Computed values

Q: What does r²SCAN+D3(BJ) give for a neutral missing Ga atom (next to 3 N) in Ga3 N2 P1 (P3m1, No. 156) (24-atom supercell)?
A: The mean density of states in a window of roughly ±0.4 eV centred on E_F is 0.288 states/eV per atom.

Q: What does PET-MAD-S 1.6 (machine-learned potential) give for Hf1 S4 Sr2 (Pbam, No. 55) (remark: without LO-TO splitting)?
A: The highest-frequency Γ mode without LO–TO splitting is 348 cm-1.

Q: What does r²SCAN+D3(BJ) give for the (1 0 0) surface of S5 Sc5 Si1 (C2/m, No. 12) (thickness t = 16.5 Å)?
A: The surface formation energy is 1.80 J/m².

Task: estimate the DFT (r2SCAN) result for MnFe3Pt4Ni5 (Cm).
Answer: heat of formation -0.24 eV per atom

Task: estimate the r²SCAN+rVV10 result for an isolated sheet of Ca1 Cl4 Mn1 (P2/m, No. 10) (1 ML).
Answer: E_vac − E_CBM 3.67 eV

Q: What does MS-B86bl give for Sb replacing W in D019 WIr3 (P6_3/mmc, No. 194) (16.7% Sb-doped)?
A: The mean density of states in a window of roughly ±0.4 eV centred on E_F is 0.516 states/eV per atom.

Task: estimate the PET-MAD-S 1.6 (machine-learned potential) result for Ag1 Pd1 Sn4 (P4/mmm, No. 123) (remark: without LO-TO splitting).
Answer: highest-frequency Γ mode without LO–TO splitting 145 cm-1

Q: What does DFT (PBEsol) give for the (0 1 0) surface of Ga2 Ge1 Pd8 (Immm, No. 71) (thickness t = 10.5 Å)?
A: The WF is 4.95 eV.

Q: What does DFT (PBEsol) give for Si replacing Sb (next to 4 Sb and 6 Zr) in Sb4 Zr3 (I4/mmm, No. 139) (25% Si-doped)?
A: The mean density of states in a window of roughly ±0.4 eV centred on E_F is 0.504 states/eV per atom.

Task: estimate the DFT (PBEsol) result for Ag1 Ca1 F3 (R3c, No. 161).
Answer: second-order elastic constant C33 56.09 GPa, second-order elastic constant C44 20.83 GPa, Poisson's ratio from the Hill-averaged bulk and shear moduli 0.377, polycrystalline longitudinal sound velocity 4.338 km/s, isotropic aggregate V_S 1.929 km/s and Θ_D (elastic) 260.6 K

Q: What does DFT (PBEsol) give for the (0 0 1) surface of O3 Sr2 Zn1 (C2/c, No. 15) (thickness t = 11.8 Å)?
A: The ionization potential is 4.54 eV.

Task: estimate the DFT (r2SCAN) result for the (100) surface of IrB (Cmcm) (8.1 Å film).
Answer: surface formation energy 2.56 J/m²